Simulation summary

| Compound | System | Method | Remark | Result |
|---|---|---|---|---|
| oxygen vacancy with incorporated hydrogen near the interface between amorphous La2O3 and the amorphous SiO2 beneath it | in the amorphous La2O3, 3.1 Å away from interface 1 | TASK | one site in one model; the same calculation in HSE06 missed its lab check | Et − Ev (+1/0), a-La2O3 3.83 eV |
| O-vacancy defect near the interface of an amorphous La2O3 film on amorphous HfO2 | in the amorphous HfO2, 0.5 Å away from interface 1 | r2SCAN | one site in one model; the glass itself may hold the carrier; the same calculation in HSE06 missed its lab check | Et − Ev (+1/0), a-La2O3 3.00 eV; Et − Ev (0/-1), a-La2O3 3.50 eV |